HSE12 gives orthorhombic Zr2Hf4SeS [Amm2, no. 38] a calculated electronic band gap of 0.0 eV. HISS predicts that orthorhombic intermetallic ZrPt6Zn5 [Cmmm, no. 65] has a calculated electronic band gap of 0.0 eV. LDA gives the (11-20) surface of TiPo [P63/mmc] (9.3 Å film) a calculated electronic band gap of 0.0 eV. HSE gives orthorhombic gallium orthoniobate [Pnc2, no. 30] a calculated electronic band gap of 4.8 eV.